First-principles data

Li2NiFe2O5 (Cmcm), element: Fe | r2SCAN, contact part | contact hyperfine field at Fe 30.7 T
CoMn2O4 (I41/a) | r2SCAN+rVV10 | volume 10.5 Å³/atom